| Formula | Case | Theory | Remark | Proportion of sites with equilibrium charge state 0 [%] |
|---|---|---|---|---|
| O-site vacancy in an amorphous InGaZnO4 model cooled at 3 K/ps | 31 sampled sites that can trap electrons, Fermi level at the conduction band minimum | HSE06 | a learned potential made the glass; not checked against measurements | 35 |